When Ir_3 cluster on the clean m-HfO2(-111) surface (putative global minimum, unreacted with the surface) is calculated with PBEsol (remark: the same calculation in r2SCAN+rVV10 missed its lab check; rests on an intact structure that is metastable against reacting with the surface), the energy gain per atom on clustering of isolated adatoms (positive if clustering is favourable) is 1.90 eV, the ΔE for detaching one adatom to infinite separation on the surface is 3.03 eV, the ΔE per atom relative to bulk metal is 2.97 eV and the cluster binding energy per atom with respect to atoms in vacuum (> 0 if bound) is 5.41 eV.
When 5-atom Mn cluster supported on α-cristobalite SiO2(101) with a single-silanol density of 4.9 nm⁻² (putative global minimum, unreacted with the surface) is calculated with PBEsol (remark: the same calculation in r2SCAN+rVV10 missed its lab check; rests on an intact structure that is metastable against reacting with the surface; its magnetic state differs between methods), the energy gain per atom on clustering of isolated adatoms (positive if clustering is favourable) is 1.34 eV, the cluster binding energy per atom with respect to atoms in vacuum (> 0 if bound) is 1.83 eV and the fragmentation energy into adsorbed clusters of 3 and 2 atoms is 3.75 eV.
When a 6-atom Mo cluster on bare TiN(100) (lowest form found, unreacted with the surface) is calculated with RPBE (remark: the same calculation in r2SCAN+rVV10 missed its lab check), the energy gain per atom on clustering of isolated adatoms (positive if clustering is favourable) is 2.16 eV, the ΔE for detaching one adatom to infinite separation on the surface is 2.58 eV, the ΔE per atom relative to bulk metal is 1.80 eV, the cluster binding energy per atom with respect to atoms in vacuum (> 0 if bound) is 3.85 eV, the fragmentation energy into adsorbed clusters of 4 and 2 atoms is 2.36 eV and the fragmentation energy into adsorbed clusters of 3 and 3 atoms is 3.72 eV.
We ran r²SCAN+rVV10 on a 3-atom rhodium nucleus on the graphene surface (putative global minimum, unreacted with the surface) (remark: this method missed its lab check) and found that its energy gain per atom on clustering of isolated adatoms (positive if clustering is favourable) is 1.12 eV, its ΔE for detaching one adatom to infinite separation on the surface is 1.95 eV, its ΔE per atom relative to bulk metal is 3.27 eV and its cluster binding energy per atom with respect to atoms in vacuum (> 0 if bound) is 2.52 eV.